Simulation summary

Compound	Symmetry	Case	Theory	Result
Cs$_2$Al$_2$O$_9$P$_2$	P$\bar{1}$	-	r2SCAN meta-GGA	highest phonon frequency 1238 cm-1; highest longitudinal phonon frequency at gamma 1236 cm-1; mean phonon frequency 462 cm-1; Debye temperature of the mean phonon frequency 886 K; widest phonon gap 252 cm-1; zero point energy 85.9 meV/atom
BiSc$_3$B$_4$O$_{12}$	R32	CB electrons	r2SCAN + SOC	highest power factor over relaxation time (300 K) 7.1 ×10¹⁰ W/(m K² s); highest power factor over relaxation time (600 K) 12 ×10¹⁰ W/(m K² s); highest power factor over relaxation time (900 K) 13 ×10¹⁰ W/(m K² s)